First-principles data

## tetragonal Hg3SeTe2 (I-4m2, No. 119), strained +2.4% in shear between [100] and [001]
Stillinger-Weber (force field) results
energy relative to the unstrained cell: 1.081 meV/atom
shear stress: 0.450 GPa

## rhombohedral intermetallic AlGa (R-3m, No. 166), under biaxial strain of -1.5% in the (0001) plane, other dimensions fixed
DFT-r2SCAN results
lowest optical phonon at the zone centre (negative if imaginary): 105.8 cm⁻¹

## hexagonal lithium indium carbide LiInC (P6_3/mmc, No. 194)
DFT (LDA) results
hole mass (harmonic mean over directions): 0.119 m_e

## monoclinic ZnGaSiN3 (Cc, No. 9)
MACE-MPA-0 (machine-learned potential) results
lowest optical phonon at the zone centre (negative if imaginary): 138.4 cm⁻¹

## tetragonal intermetallic YAu2Sn2 (P4/nmm, No. 129)
DFT-PBEsol results
density: 10.41 g/cm³
mean distance to the nearest neighbour: 2.790 Å
lattice constant a: 4.428 Å
lattice constant c: 11.72 Å
mean distance from the Au site to its first shell of neighbours: 2.736 Å

## tetragonal CsKNa2Mg4Bi4 (I4mm, No. 107)
DFT-PBEsol results
remark: doubtful: the gap is so narrow that the bands may be inverted
mean electron mass: 0.05 m_e

## monoclinic indium aluminum phosphide InAl2P3 (C2/m, No. 12), under an applied pressure of 1 GPa
DFT (LDA) results
remark: doubtful
hole mass (harmonic mean over directions): 0.325 m_e

## rhombohedral cadmium molybdenum fluoride CdMoF6 (R-3, No. 148), +0.8% biaxial strain parallel to (0001)
PBEsol0 results
net moment: 0.25 μB/atom

## Pd2AuIn4 (C2/m)
vdW-DF3-opt1 results
theoretical band gap: 0.00 eV

## rhombohedral platinum nickel silicide Pt2NiSi3 (R3m, No. 160)
PET-OMat-S (machine-learned potential) results
elastic constant C44: 35.57 GPa
Poisson's ratio (Hill average): 0.432
longitudinal speed of sound in a polycrystal: 4.369 km/s
transverse speed of sound in a polycrystal: 1.510 km/s
elastic Debye temperature: 204.4 K

## orthorhombic tin telluride SnTe3 (Cmcm, No. 63)
SevenNet-0 (machine-learned potential) results
remark: doubtful: it includes the strain energy of another functional's geometry
energy relative to the P4/nmm structure: 0.09 meV/atom

## cubic manganese iron indium oxide Mn6FeInO2 (Fm-3m, No. 225), -3.6% biaxial strain parallel to (001)
DFT-r2SCAN results
volume: 13.2 Å³/atom